Simulation summary

Formula, Symmetry, System, Method, Remark, Result
Cd5SSe2Te2, R3m, "+1% [0001] uniaxial strain, lateral dimensions fixed", PBE, -, strain energy per atom 0.460 meV atom⁻¹; uniaxial tensile stress (negative in compression) 0.690 GPa
K4InTaCl12, R-3m, "(0001) biaxial strain, ε = -1.5%", PBEsol, doubtful, effective mass of electrons 1.61 m0